DFT results

Pd5Ni7 in C2/m was studied in PBEsol+DMFT, where its maximum long-time d-shell magnetic moment in the paramagnetic phase equals 0.636 μ_B, its largest unscreened (instantaneous) d-shell local moment equals 1.054 μ_B and its quasiparticle mass enhancement equals 2.983.
Zr substituting for Ti in TiTaN in P3m1 (25% Zr-doped) was studied in PBEsol+DMFT, where its maximum long-time d-shell magnetic moment in the paramagnetic phase equals 0.077 μ_B and its largest unscreened (instantaneous) d-shell local moment equals 1.484 μ_B.
Within PBEsol+DMFT, FeSi2 in P42/mnm is found to have a maximum long-time d-shell magnetic moment in the paramagnetic phase of 0.027 μ_B and a largest unscreened (instantaneous) d-shell local moment of 1.548 μ_B.
TaNb4Se4 in I4/m was studied in PBEsol+DMFT, where its maximum long-time d-shell magnetic moment in the paramagnetic phase equals 0.107 μ_B, its largest unscreened (instantaneous) d-shell local moment equals 1.699 μ_B and its quasiparticle mass enhancement equals 1.104.
Within PBEsol+DMFT, Ge substituting for Al in Cr5Al in Cmmm (1 in 4) is found to have a maximum long-time d-shell magnetic moment in the paramagnetic phase of 1.144 μ_B and a largest unscreened (instantaneous) d-shell local moment of 2.337 μ_B.
A neutral vacant Zn site in Cr2ZnC in P63/mmc (supercell of 32 atoms) was studied in PBEsol+DMFT, where its maximum long-time d-shell magnetic moment in the paramagnetic phase equals 0.720 μ_B and its largest unscreened (instantaneous) d-shell local moment equals 2.120 μ_B.
Within PBEsol+DMFT, Cl substituting for N (next to 4 Nb, 1 Ti and 1 Zr) in Zr2TiNbN4 in P4mm (1 in 16) is found to have a maximum long-time d-shell magnetic moment in the paramagnetic phase of 0.126 μ_B and a largest unscreened (instantaneous) d-shell local moment of 1.614 μ_B.
Within PBEsol+DMFT, the (100) surface of GdFe2B2 in I4/mmm (5.4 Å film) is found to have a maximum long-time d-shell magnetic moment in the paramagnetic phase of 1.193 μ_B, a largest unscreened (instantaneous) d-shell local moment of 2.022 μ_B and a quasiparticle mass enhancement of 2.275.
Within PBEsol+DMFT, TiCu8 in I4/mmm is found to have a maximum long-time d-shell magnetic moment in the paramagnetic phase of 0.406 μ_B, a largest unscreened (instantaneous) d-shell local moment of 1.694 μ_B and a quasiparticle mass enhancement of 1.166.
Within PBEsol+DMFT, Hf3Ti2C2N3 in Imm2 is found to have a maximum long-time d-shell magnetic moment in the paramagnetic phase of 0.098 μ_B and a largest unscreened (instantaneous) d-shell local moment of 1.467 μ_B.
Within PBEsol+DMFT, FeO in Fm-3m is found to have a maximum long-time d-shell magnetic moment in the paramagnetic phase of 3.846 μ_B and a largest unscreened (instantaneous) d-shell local moment of 3.866 μ_B.
Within PBEsol+DMFT, F substituting for C in Ti2AlC MAX phase in P63/mmc (1 in 8) is found to have a maximum long-time d-shell magnetic moment in the paramagnetic phase of 0.118 μ_B and a largest unscreened (instantaneous) d-shell local moment of 1.582 μ_B.
The (1 0 0) surface of FeCoGa in I4mm (5.7 Å thick film) was studied in PBEsol+DMFT, where its maximum long-time d-shell magnetic moment in the paramagnetic phase equals 2.379 μ_B and its largest unscreened (instantaneous) d-shell local moment equals 2.624 μ_B.
Within PBEsol+DMFT, Co substituting for Zr in Zr3O in P6322 (1 in every 18 substituted) is found to have a maximum long-time d-shell magnetic moment in the paramagnetic phase of 0.967 μ_B and a largest unscreened (instantaneous) d-shell local moment of 1.659 μ_B.
The (110) surface of TiAuAl in I4mm (4.1 Å film) was studied in PBEsol+DMFT, where its maximum long-time d-shell magnetic moment in the paramagnetic phase equals 0.696 μ_B, its largest unscreened (instantaneous) d-shell local moment equals 1.762 μ_B and its quasiparticle mass enhancement equals 1.685.
BaTiP2 in P4/nmm was studied in PBEsol+DMFT, where its maximum long-time d-shell magnetic moment in the paramagnetic phase equals 0.059 μ_B, its largest unscreened (instantaneous) d-shell local moment equals 1.517 μ_B and its quasiparticle mass enhancement equals 1.032.
Within PBEsol+DMFT, a neutral vacant S site (site 1 of 4) in KCr5S8 in C2/m (supercell of 28 atoms) (remark: not the ground state) is found to have a maximum long-time d-shell magnetic moment in the paramagnetic phase of 3.593 μ_B and a largest unscreened (instantaneous) d-shell local moment of 3.758 μ_B.
Within PBEsol+DMFT, As substituting for Al in Heusler TaCo2Al (1 in every 8 substituted) is found to have a maximum long-time d-shell magnetic moment in the paramagnetic phase of 0.519 μ_B and a largest unscreened (instantaneous) d-shell local moment of 1.462 μ_B.
CoPt2Pd in P4/mmm was studied in PBEsol+DMFT, where its maximum long-time d-shell magnetic moment in the paramagnetic phase equals 1.442 μ_B, its largest unscreened (instantaneous) d-shell local moment equals 1.854 μ_B and its quasiparticle mass enhancement equals 2.409.
Within PBEsol+DMFT, Sb substituting for S (site 6 of 8) in Ta2WVS8 in P3m1 (1 in every 24 substituted) is found to have a maximum long-time d-shell magnetic moment in the paramagnetic phase of 0.572 μ_B and a largest unscreened (instantaneous) d-shell local moment of 1.837 μ_B.
The (11-20) surface of CaRu2O6 in P-31m (10.4 Å thick film) was studied in PBEsol+DMFT, where its maximum long-time d-shell magnetic moment in the paramagnetic phase equals 0.822 μ_B and its largest unscreened (instantaneous) d-shell local moment equals 1.824 μ_B.
Within PBEsol+DMFT, Ta2RuAl3 in P63/mmc is found to have a maximum long-time d-shell magnetic moment in the paramagnetic phase of 0.127 μ_B, a largest unscreened (instantaneous) d-shell local moment of 1.453 μ_B and a quasiparticle mass enhancement of 1.054.
NiAl3 in Pnma was studied in PBEsol+DMFT, where its maximum long-time d-shell magnetic moment in the paramagnetic phase equals 0.024 μ_B and its largest unscreened (instantaneous) d-shell local moment equals 0.943 μ_B.
The (10-10) surface of NiAl6 in R-3 (10.5 Å thick film) was studied in PBEsol+DMFT, where its maximum long-time d-shell magnetic moment in the paramagnetic phase equals 0.035 μ_B, its largest unscreened (instantaneous) d-shell local moment equals 0.994 μ_B and its quasiparticle mass enhancement equals 1.036.